monoclinic TcMnDy2O6 (No. 14), temperature: 300 by Boltzmann equation in PET-OMat, on a structure that the potential relaxed and DFT didn't (remark: without scattering by spins) => lattice thermal conductivity along c at 300 K by the Boltzmann equation in a learned potential 2.10 W/(m K)
tetragonal Cr2CuO4 (No. 141), temperature: 300, grain: 20 by Boltzmann equation in PET-OMat, on a structure that the potential relaxed and DFT didn't (remark: without scattering by spins) => lattice thermal conductivity along c at 300 K by the Boltzmann equation in a learned potential 11.83 W/(m K), mean lattice thermal conductivity in grains of 20 nm at 300 K by the Boltzmann equation in a learned potential 4.75 W/(m K)